Within HSE06, Mg2Ti3O8 in P63mc is found to have a net magnetic moment μ of 0.0 Bohr magnetons per atom. Within r2SCAN, Th4PdAu in I422 is found to have a net magnetic moment μ of 0.0 Bohr magnetons per atom. Within HSE06, ThP₂S₆ in P4₂/m, #84 is found to have a net magnetic moment μ of 0.0 Bohr magnetons per atom. ordered Hg₀.₅Zn₀.₅BeTe₂ in I-4, #82 was studied in r2SCAN, where its net magnetic moment μ equals 0.0 Bohr magnetons per atom. LuZr₁₉Sb₁₂N₃Br in P312, #149 was studied in r2SCAN, where its net magnetic moment μ equals 0.0 Bohr magnetons per atom. Within r2SCAN+rVV10, BaPaN₂ in Fd-3m, #227 is found to have a net magnetic moment μ of 0.0 Bohr magnetons per atom. ThNiBN in P4/nmm, #129 was studied in r2SCAN+rVV10, where its net magnetic moment μ equals 0.0 Bohr magnetons per atom. Mg3Al2O6 in R-3m was studied in r2SCAN, where its net magnetic moment μ equals 0.0 Bohr magnetons per atom.